Within LAK on r2SCAN geometries, a Ga atom (bonded to 4 O; 3.85 Å from the defect) at interstitial H (charge +1; as a hydroxyl; nearest metals Zn at 2.3 Å, In at 2.5 Å, Zn at 2.8 Å, In at 2.9 Å and Zn at 3.1 Å) in melt-quenched amorphous InGaZnO₄ (quench rate 270 K/ps) (remark: such values missed their lab check; a learned potential made the glass) is found to have a C_Q(⁷¹Ga) of 12.7 MHz.